Computed values

According to r²SCAN, a (112) slab of Ba8Sr8Ti15SnO48 (I4mm) has a surface energy of 1.4 J/m2.
At the PBEsol level, the (0001) surface of Zr3O2 (R-3c) shows a surface energy of 1.8 J/m2.
At the r²SCAN level, a (100) slab of LiBi3Si2O9 (P21/c) shows a surface energy of 0.5 J/m2.
According to r²SCAN, a (100) slab of PbTiO3 (Amm2) has a surface energy of 0.8 J/m2.
According to r²SCAN, a (110) slab of Hf3Ni5 (Cmcm) (NSP calculation) has a surface energy of 2.1 J/m2.
According to r²SCAN+rVV10, the (100) surface of CaTe (Pm-3m) (remark: may be polar) has a surface energy of 1.5 J/m2.
At the r²SCAN level, a (331) slab of YHf3Ir2 (Fd-3m) shows a surface energy of 1.6 J/m2.
According to r²SCAN+U+rVV10, a (102) slab of Cu3SiO4 (Cccm) has a surface energy of 1.0 J/m2.
According to r²SCAN, a (1-31) slab of Hf14ZrOsO32 (P1) has a surface energy of 1.5 J/m2.
According to r²SCAN, a (112) slab of Mg2SeS (P-4m2) has a surface energy of 0.6 J/m2.
According to r²SCAN+rVV10, a (101) slab of CuGe2As3 (Cc) has a surface energy of 0.8 J/m2.
According to r²SCAN, a (221) slab of Mo3Al2N (P4132) has a surface energy of 2.0 J/m2.
At the r²SCAN level, a (112) slab of SmIr3P (I4mm) shows a surface energy of 1.6 J/m2.
According to r²SCAN+rVV10, a (100) slab of Ag16RhSn7Te8S16 (P1) has a surface energy of 0.4 J/m2.
At the r²SCAN+rVV10 level, the (010) surface of NdTe2Se (Cmcm) shows a surface energy of 0.2 J/m2.
According to r²SCAN, the (100) surface of Cs16CaHg7I8Br24 (Cm) has a surface energy of 0.1 J/m2.
At the r²SCAN level, a (01-13) slab of Eu2In3Al (P3m1) shows a surface energy of 0.9 J/m2.
According to r²SCAN, a (11-3) slab of double perovskite Ca3WO6 has a surface energy of 1.2 J/m2.
At the r²SCAN level, a (103) slab of itsiite (Ba2CaSi4B2O14) shows a surface energy of 1.2 J/m2.
At the r²SCAN level, a (102) slab of HfCuGe2 (P4/nmm) shows a surface energy of 1.5 J/m2.
According to r²SCAN, a (11-20) slab of ScFe6Sn6 (P6/mmm) has a surface energy of 1.1 J/m2.
According to r²SCAN+rVV10, a (100) slab of CsCl-type SrTe (Pm-3m) (remark: perhaps lowered by a distortion) has a surface energy of 0.6 J/m2.
According to r²SCAN, a (010) slab of Sc3Se (Pnma) has a surface energy of 1.1 J/m2.
According to r²SCAN+rVV10, a (110) slab of Mg3ZnTe4 (Pmn21) has a surface energy of 0.4 J/m2.